According to GGA-PBEsol, Y3GaSe2 [Immm] (-1% biaxial strain in the (001) plane) has an electronic density of states near the Fermi level (within about 0.2 eV) of 0.223 states/eV per atom, a strain energy per atom of 2.151 meV/atom and a mean biaxial stress (tension positive) of -1.468 GPa.

At the r²SCAN level, tetragonal Cu3AsS4 (+2% uniaxial strain parallel to [100]) shows an electronic density of states near the Fermi level (within about 0.2 eV) of 0.081 states/eV per atom, a strain energy per atom of 1.400 meV/atom and an axial stress under uniaxial loading (tensile positive) of 1.222 GPa.

At the MS2 level, VMo [Cmm2] shows an electronic density of states near the Fermi level (within about 0.2 eV) of 0.853 states/eV per atom.

According to HSE, Nb5Ni [Cmmm] (biaxial ε_∥ = +2%, (001) plane) has an electronic density of states near the Fermi level (within about 0.2 eV) of 0.748 states/eV per atom, a strain energy per atom of 13.10 meV/atom and a mean biaxial stress (tension positive) of 5.817 GPa.

According to HSE12s, InGa2 [R-3m] has an electronic density of states near the Fermi level (within about 0.2 eV) of 0.309 states/eV per atom and an average Fermi velocity of 12.70 10⁵ m/s.

According to r²SCAN+rVV10, FeTaF6 [Fm-3m] has an electronic density of states near the Fermi level (within about 0.2 eV) of 0.604 states/eV per atom, a spin polarization P close to the Fermi level of -100 % and a max. atomic spin moment m_s of 3.473 Bohr magnetons.

At the HSE level, YNi2Si2 [I4/mmm] (-2% biaxial strain in the (110) plane) shows an electronic density of states near the Fermi level (within about 0.2 eV) of 0.387 states/eV per atom, a strain energy per atom of 9.350 meV/atom and a mean biaxial stress (tension positive) of -5.041 GPa.

At the r²SCAN level, Ti2AlC MAX phase [P6_3/mmc] shows an electronic density of states near the Fermi level (within about 0.2 eV) of 0.333 states/eV per atom.